First-principles data

Calculations on an O atom (bonded to 3 In and 1 Zn; 3.20 Å from the defect) at an O vacancy holding two H (charge 0; as two H on metals; the missing O was bonded to 1 In, 1 Ga and 1 Zn; nearest metals Zn at 2.6 Å, In at 2.6 Å, Ga at 2.7 Å, Zn at 2.9 Å and Zn at 3.2 Å) in low-density amorphous InGaZnO₄ (5.53 g/cm³) with r²SCAN (remark: such values missed their lab check; a learned potential made the glass) yield a C_Q(¹⁷O) of -2.06 MHz and an electric-field-gradient (EFG) asymmetry η of 0.84.